crystal  space group  case  method  remark  result
CdZn4Se4Te  I-4m2  (100) surface plane, 4.1 Å slab  r²SCAN  -  electron affinity 3.35 eV
TiTa2Ge3Si3  C2  -  GGA-PBEsol  -  formation energy -0.49 eV per atom
cubic V3Si  -  silicon-site gallium, site fraction 1/8  r²SCAN  -  lattice constant a 4.688 Å; mean distance from the doped site to its 12 nearest neighbours 2.667 Å; change in volume per atom 0.640 %
CsBeBr3  Cmc21  (010) surface, 21.4 Å film  r²SCAN  doubtful: the cells may differ in a second way, such as a distortion that only some of them made, so their differences needn't come from the stated change  ionization energy 6.67 eV